crystal; symmetry; theory; density of states within about 0.4 eV of the Fermi level [states/eV per atom]
AgPdZr4; P4/mmm; r²SCAN; 0.590